First-principles data

Compound & Symmetry & System & Method & Remark & Result \\
\hline
monoclinic HfO2(001) sandwiched between Ti3AlC(001) electrodes & - & O atom (bonded to 1 Ti at 1.90 Å and 2 Hf at 2.02 to 2.04 Å; 1.8 Å into the monoclinic HfO2(001) from the electrode's outer plane) in a stack & r²SCAN ΔSCF & atoms' shifts narrowly missed their lab check; one small model of the interface; the stack's own moments are left out; the oxide's binding energies are probably too high & O 1s BE (vs. EF, calibrated to one measured line) 531.02 eV \\
a-In-Ga-O (cation ratio In:Ga = 3:1) & - & O atom (bonded to 3 In and 1 Ga; 2.80 Å from the defect) at an O vacancy holding two H (charge +2; as one H on metal and a hydroxyl; the missing O was bonded to 1 In and 2 Ga; nearest metals In at 1.8 Å, Ga at 1.8 Å, Ga at 2.7 Å, Ga at 2.9 Å and Ga at 3.5 Å) & r2SCAN meta-GGA & not checked against measurements; a learned potential made the glass; without the cell's charged background, about 0.2 eV higher per unit of positive charge; with the core hole its sign may differ & O 1s binding energy shift in the initial-state approximation, relative to the O mean in the pristine film 0.17 eV; O 1s binding energy shift in the initial-state approximation, relative to the same atom without the defect -0.05 eV \\
amorphous InGaZnO4 film surface with an areal OH density of 6.9/nm² & - & reaction O-[C3H9Si]* + Ru(EtCp)2 → O-Ru(EtCp)* + [C3H9Si]EtCp (Ru(EtCp)2 = bis(ethylcyclopentadienyl)ruthenium) at a full inhibitor layer of (dimethylamino)trimethylsilane (bound by SiMe3(NMe2) + H* → SiC3H9* + C2H7N; 3.4 per nm²), in-plane cell area 1.16 nm² & optB88-vdW//r²SCAN+rVV10 & not checked against measurements; crowded by its periodic images; from a constrained structure, not a true saddle; one patch of a glass that a learned potential made; the slab has a lower form & activation barrier relative to the adsorbed state 6.15 eV \\
NiBi3 & Pnma & r2SCAN structure, axes b < a < c & r²SCAN + Boltzmann transport with a constant mean free path & not checked against measurements; without dispersion, so weakly bound layers or chains may lie too far apart & three-axis-averaged transverse orbital Δρ/ρ(0) at Bℓ = 100 T nm (ℓ the mean free path) 3.3 %; three-axis-averaged transverse orbital Δρ/ρ(0) at Bℓ = 1000 T nm (ℓ the mean free path) 76 %; longitudinal Lorentz-force magnetoresistance Δρ/ρ0 (three-axis mean, B × mean free path = 100 T nm) 1.5 %; longitudinal Lorentz-force magnetoresistance Δρ/ρ0 (three-axis mean, B × mean free path = 1000 T nm) 24 % \\
platinum & Fm-3m & self-supporting film (orientation (100), thickness 2.94 nm), 15-atomic-layer film with current flowing along [011] at 300 K & RPBE on rescaled PBEsol geometries & not checked against measurements & Sharvin conductance per unit width 62.7 G₀/nm; area-normalized ballistic conductance 1.62 ×10¹⁵ S/m²; (G_bal/A)/(G_bal/A)_bulk 0.807; conductivity ratio σ/σ_bulk assuming equal, constant relaxation times 0.632 \\
surface reaction SiH(CH3)3_ads → Si(CH3)3_ads + H_ads on Ru(0001) with 11.8 × 10¹⁴ cm⁻² of preadsorbed Si & - & slab cell with a surface area of 1.02 nm² & optB88-vdW//rev-vdW-DF2 & the same calculation in rev-vdW-DF2 missed its lab check on clean surfaces' barriers; the surface itself rearranges; the layer rearranges into a lower form than its reference; counts from the reactant's rearranged layer & activation barrier relative to the adsorbed reactant 0.34 eV \\
monoclinic HfO2 & P21/c & Re on Hf's site, net spin 2 μB at charge -1 and 3 μB at charge -2 & HSE06 hybrid DFT & a lower electronic state was found; one charge is never the lowest (negative U); the spin is unsure; one vibration describes it poorly; from an extrapolated curve; such values missed their lab check & S (q = -2, from the q = -1 geometry) 160 \\
otherwise hydrogen-terminated Si(001) 2x1 surface & - & reaction SiH4(g) → SiH3* + H* (dissociative adsorption) at neighbouring atoms of two dimers in one row (bare Si and bare Si), in-plane supercell area 2.36 nm² & r²SCAN+rVV10 & - & product-state bond length of the newly formed Si–Si bond 2.34 Å; new H-Si bond length in the product 1.49 Å \\